{"formula": "amorphous InGaZnO4 of low density (5.53 g/cm³)", "case": "O atom (bonded to 1 In and 2 Zn; 3.08 Å from the defect) at an O vacancy holding one H (charge -1; as H on metal; the missing O was bonded to 1 In, 2 Ga and 1 Zn; nearest metals Ga at 1.8 Å, In at 2.5 Å, Ga at 2.5 Å, Zn at 2.7 Å and Zn at 2.9 Å)", "xc": "LAK on r2SCAN geometries", "remark": "such values missed their lab check; a learned potential made the glass; it may ionize in a larger cell; metals trap two of the electrons, and in HSE06 such forms are almost never as stable as charge +1; includes a lasting rearrangement of the glass", "quadrupole coupling C_Q of ¹⁷O [MHz]": 5.00}